Si(110) covered with hydrogen except at the reacting site, band of the symmetric Si-Cl stretch of Cl bonded to Si (mixed with the motion of the slab's own bonds; Si-Si stretch of Si bonded to three Cl and Si; the lower in wavenumber of 2 such; one mode per cell) at the reacting site after the step SiCl4(g) → SiCl3* + Cl* (at two bonded surface atoms (bare Si and bare Si)), 1.3 nm² cell by PBEsol (remark: the product may have lower forms) -> mean length of the stretching bonds 2.054 Å
low-cristobalite SiO2(101) (single-silanol coverage: 4.9 nm⁻²), band of the Si-O stretch of OH bonded to Si (2 modes per cell) at the reacting site before the step O-Ru(C5H5)* + H2O + H2O → O-Ru(OH)* + CpH + H2O (earlier: RuCp2 binds at O-H and loses Cp as CpH), 1.6 nm² cell by PBEsol -> mean length of the stretching bonds 1.640 Å
β-Si3N4(0001) (NH2: 6.0 nm⁻², NH: 6.0 nm⁻²), band of the symmetric N-H stretch of hydrogen-bonded NH2 bonded to Si (one mode per cell) at the reacting site after the step Ru(chd)(CO)3 → Ru(chd)(CO)2* + CO (chd = 1,3-cyclohexadiene), 1.5 nm² cell by PBEsol (remark: the product may have lower forms) -> mean length of the stretching bonds 1.020 Å
clean Ir(111), band of the C-H stretch of CH3 bonded to N (the higher in wavenumber of 2 such; 4 modes per cell) at the reacting site after the step Hf(NMe2)4 → Hf(NMe2)3* + NMe2*, 1.0 nm² cell by PBEsol (remark: the product may have lower forms) -> mean length of the stretching bonds 1.111 Å
aminated monoclinic-phase HfO2(001) surface with 3.8 nm⁻² bridging NH2 plus 3.8 nm⁻² bridging OH, band of the antisymmetric N-H stretch of NH2 bonded to two Hf (3 modes per cell) at the reacting site before the step N-H* + HfCl4 → N-HfCl3* + HCl, 1.1 nm² cell by rev-vdW-DF2 -> mean length of the stretching bonds 1.023 Å
ruthenium(0001) carrying a quarter monolayer of oxygen in hcp hollows, (2×2), band of the W-O stretch of O bonded to Ru and W (one mode per cell) at the reacting site after the step WF6 → WF5* + F*, 1.0 nm² cell by PBEsol (remark: the product may have lower forms) -> mean length of the stretching bonds 1.777 Å
bare Mo(110), band of the antisymmetric W-F stretch of F bonded to Mo and W (2 modes per cell) at the reacting site before the step WF5* → WF4* + F* (earlier: WF6 dissociates at its bond to F), 1.1 nm² cell by rev-vdW-DF2 -> mean length of the stretching bonds 1.992 Å
a-InGaZnO4 surface at a coverage of 6.9 OH/nm², band of the W-F stretch of F bonded to W (one mode per cell) at the reacting site after the step O-WF5* + H2O → O-WF4(OH)* + HF (earlier: WF6 binds at O-H and loses F as HF), 1.2 nm² cell by rev-vdW-DF2 (remark: one small patch, and a learned potential made the glass; the product may have lower forms) -> mean length of the stretching bonds 1.924 Å